Compound	Symmetry	Case	Functional	Remark	Result
Ti6CN2	P42/mnm	As(N) defect, 1 of 8 replaced	DFT (r2SCAN)	-	lattice constant a 5.021 Å; lattice constant c 9.353 Å; mean distance from the doped site to its 6 nearest neighbours 2.349 Å; change in volume per atom 4.477 %
(100) MgAuZn2 surface	I4/mmm	8.1 Å thick	DFT (r2SCAN)	-	work function 4.06 eV
MgTiGa2	P4/mmm	Cd(Mg) defect, 1 of 8 replaced	r2SCAN+D3(BJ)-ATM	-	density of states within about 0.4 eV of the Fermi level 0.378 states/eV per atom
kesterite-type Cu2ZnGeTe4	-	Ag(Zn) defect, 1 of 5 replaced	DFT (r2SCAN)	-	substitution energy 0.93 eV
EuAuZn2Ge	Fmm2	-	PBEsol+SOC	-	density of states within about 0.4 eV of the Fermi level 1.160 states/eV per atom; largest spin moment on one atom 6.438 μB; largest orbital moment on one atom, in size 0.489 μB
(100) Ni3Sb surface	I4/mmm	9.2 Å thick	HISS	-	calculated band gap 0.00 eV
(110) Ti2NbCN2 surface	I4/mmm	8.6 Å thick	r2SCAN-L	-	density of states within about 0.2 eV of the Fermi level 0.455 states/eV per atom
NbTi5C6	C2/m	-	r2SCAN+SOC	doubtful: it includes the strain energy of another functional's geometry	formation energy -1.01 eV per atom
Ti2Au	I4/mmm	neutral H(i) defect, simulation box of 27 atoms	r2SCAN+SOC	-	density of states within about 0.4 eV of the Fermi level 0.726 states/eV per atom
GaAl5As5Sb	Pm	neutral V(As) defect (site 4 of 5), simulation box of 48 atoms	LAK	-	net spin moment of the cell 1 μB; largest spin moment on one atom 0.068 μB
SrMg2SnSi	I4mm	-	DFT-PBEsol	-	density of states within about 0.4 eV of the Fermi level 0.375 states/eV per atom
TaSiTe	P4/nmm	two-dimensional crystal, 3-layer	HSE06+D3(BJ)	-	work function 4.26 eV
(10-10) Mg2RuGa surface	P63/mmc	14.9 Å thick	r2SCAN+SOC	-	work function 3.61 eV
Co6Ga5Ge	Cmmm	neutral Co vacancy (next to 6 Co, 6 Ga and 2 Ge), 36-atom cell	DFT (r2SCAN)	-	density of states within about 0.4 eV of the Fermi level 0.444 states/eV per atom; spin polarisation near the Fermi level 18.41 %; net spin moment of the cell 8.002 μB; largest spin moment on one atom 0.820 μB
ScZn3InO6	R3m	-	hybrid DFT (HSE06)	-	calculated widest gap near the Fermi level 3.042 eV; calculated gap between filled and empty levels 3.042 eV
RbO3I	R3m	Ba substituting for Rb, 14.3% Ba	DFT (r2SCAN)	doubtful	net spin moment of the cell 0.329 μB; largest spin moment on one atom 0.025 μB
PdCu4Sb	F-43m	neutral Sb(Cu) defect, simulation box of 24 atoms	DFT (r2SCAN)	-	mean outward shift of the defect site's first shell of neighbours 0.069 Å; largest shift of a host atom 0.260 Å
NaFeO6I	P312	-	DFT (r2SCAN)	doubtful	mean electron effective mass 4.12 electron masses
Ti2Co3NiSi2Ge2	C2	-	DFT (LDA)	-	calculated band gap 0.00 eV
Ba2SnBi2	Immm	-	DFT-PBEsol	-	lowest optical phonon at the zone centre (negative if imaginary) 36.58 cm⁻¹
YBiO4	P2/c	(001) surface, 5.4 Å film	DFT (LDA)	-	calculated smallest direct gap 1.594 eV
BeV2O6	C2	neutral Be(i) defect, simulation box of 36 atoms	DFT (r2SCAN)	doubtful: differences from other cells or methods may come from unequal k-meshes, smearings or other settings	largest spin moment on one atom 0.741 μB
Na4In4As3P	P1	-	hybrid DFT (HSE06)	-	volume 26.6 Å³ per atom
Sr3Sc4O9	R3	Sn(Sc) defect (site 2 of 4), 1 of 8 replaced	DFT (r2SCAN)	-	substitution energy 6.78 eV
RbTl3I4	Cmmm	neutral Tl-on-Rb antisite, 32-atom cell, from the pure elements	DFT (r2SCAN)	doubtful: it includes the strain energy of another functional's geometry	formation energy 1.83 eV
Ca2RhAl3	R-3m	neutral V(Al) defect, simulation box of 24 atoms	BLYP	-	density of states within about 0.4 eV of the Fermi level 0.548 states/eV per atom
Sr3BiS4	I4/mmm	neutral V(S) defect (next to 1 Bi and 5 Sr), simulation box of 32 atoms	DFT (r2SCAN)	-	mean outward shift of the defect site's first shell of neighbours -0.345 Å; largest shift of a host atom 2.372 Å
Fe6AlGe	P-6m2	neutral Al(Fe) defect (site 2 of 2), simulation box of 24 atoms	vdW-DF-cx	-	density of states within about 0.4 eV of the Fermi level 0.823 states/eV per atom; spin polarisation near the Fermi level -31.62 %; net spin moment of the cell 35.53 μB; largest spin moment on one atom 2.211 μB
TiRePd5Cu	Immm	-	DFT-PBEsol	-	density 12.18 g/cm³; mean distance to the nearest neighbour 2.707 Å; mean distance from Ti to its 12 nearest neighbours 2.715 Å; mean distance from Re to its 12 nearest neighbours 2.715 Å
PdGaO2	R-3m	-	DFT (r2SCAN)	-	density of states within about 0.2 eV of the Fermi level 0.111 states/eV per atom
(110) In2SbBi surface	I-42d	7.0 Å thick	DFT (LDA)	-	surface energy 0.51 J/m²
In4PAs3	R-3m	neutral In vacancy (next to 6 As), 32-atom cell	hybrid DFT (HSE06)	-	density of states within about 0.4 eV of the Fermi level 0.451 states/eV per atom